Simulation summary

compound	system	functional	remark	isotropic hfcc a(³¹P) [MHz]	anisotropic part of the ³¹P hyperfine tensor, (A∥ − a_iso)/2 [MHz]
zinc-blende gallium phosphide	hafnium atom occupying a gallium lattice site, charge 0, spin 1/2, about D2 symmetry, nucleus: P with 3 Ga at 2.35 to 2.36 Å and 1 Hf at 2.49 Å, 2.49 Å from the atom with the most spin, mean of 4 alike	PBEsol on HSE06 geometries	the isotropic part lacks core polarization; in a test radical the isotropic part was over 25% off the all-electron value	-32.9	0.80